When bis(cyclopentadienyl)ruthenium adsorbed on amorphous Al2O3 with 7.2 × 10¹⁴ F atoms/cm² (lateral cell area: 1.11 nm²) is calculated with r²SCAN+rVV10 (remark: one patch of a glass that a learned potential made; the slab has a lower form), the shortest adsorbate–surface C–Al distance (C of the adsorbate, Al of the surface) is 2.44 Å and the Bader net charge of the adsorbate is 0.06 e.